{"formula": "bare Ir(111)", "case": "Ir atom (bonded to 6 O) of intact adsorbed Ir(acac)3, coverage 0.63 per nm²", "xc": "RPBE ΔSCF on r²SCAN+rVV10 geometries", "remark": "not checked against measurements; less sure for a transition metal in a compound", "core-level Ir 4f7/2 binding-energy shift (relative to Ir bonded to 6 O in gaseous Ir(acac)3, after adding the adsorbate-free surface's work function) [eV]": -0.09}